orthorhombic In<sub>3</sub>B<sub>3</sub>N<sub>4</sub>P<sub>2</sub> (space group Amm2, #38) by vdW-DF-cx => electronic density of states near the Fermi level (within about 0.4 eV) 0.179 states/eV per atom
tetragonal Ta<sub>2</sub>RhAuCo<sub>2</sub>Cd<sub>2</sub> (space group P-4m2, #115), ε<sub>biax</sub> = +2% in the (110) plane by PBEsol => electronic density of states near the Fermi level (within about 0.4 eV) 0.639 states/eV per atom, electron spin polarization in an energy window around E<sub>F</sub> 1.10 %, maximum site-projected spin moment 1.023 Bohr magnetons, strain energy E<sub>s</sub> 11.85 meV per atom, ⟨σ<sub>∥</sub>⟩ (tension positive) 6.309 GPa
tetragonal Fe<sub>3</sub>PdNi<sub>12</sub> (space group P4/mmm, #123) by r2SCAN => electronic density of states near the Fermi level (within about 0.4 eV) 0.740 states/eV per atom, electron spin polarization in an energy window around E<sub>F</sub> -61.51 %, maximum site-projected spin moment 3.133 Bohr magnetons
Ta3Nb2MoC6 (space group P3m1) by SCAN+rVV10 => electronic density of states near the Fermi level (within about 0.4 eV) 0.379 states/eV per atom